Calculated properties

Formula, Symmetry, Case, Method, Remark, Hole effective mass (harmonic mean over directions) [m_0]
rhombohedral AgCa2LiCl6, R3, at 0.5 GPa, r2SCAN, doubtful, 4.010